Crystal; Case; Theory; Remark; Forward barrier Ea,fwd, referenced to the adsorbed reactant [eV]
Co(CH2CHCH2)(CO)3* → Co(CO)3* + CH2CHCH2* step on Si-terminated CoSi2(111) already holding 5.4 CH3* per nm²; simulation cell of 1.49 nm² in the surface plane; optB88-vdW//rev-vdW-DF2; "the same calculation in rev-vdW-DF2 missed its lab check on clean surfaces' barriers; the surface itself rearranges; the barrier may be far too high, as the path may not begin at the reactant's lowest pose; a lower path may have been missed"; 1.95